DFT results

RbNa3H4 (space group Pm-3m) by LDA (VWN) (remark: doubtful: it includes the strain energy of another functional's geometry) -> mixing enthalpy with respect to Fm-3m NaH and Fm-3m RbH 101.6 meV/atom